First-principles data

Formula  Symmetry  Method  Result
Ni₃CoCa₂  No. 12  LDA  electronic density of states near the Fermi level (within about 0.4 eV) 1.133 states/eV per atom; maximum site-projected spin moment 0.422 Bohr magnetons
LuNi4Ga2Al  R-3m  PBEsol  formation energy per atom -0.52 eV/atom